DFT results

compound & space group & functional & mean atomic volume [Å3/atom] \\
\hline
intermetallic Y5Fe10Ir3 & C2/m, #12 & DFT-PBE & 16 \\